## RuSi (space group Pm-3m), Br bound to the Si vacancy, Br next to 8 Ru and 6 Si
r²SCAN results
shortest Br-Ru distance: 2.61 Å
shortest Br-Si distance: 2.98 Å
distance of Br from the nearest ideal Si site (a vacated one): 0.00 Å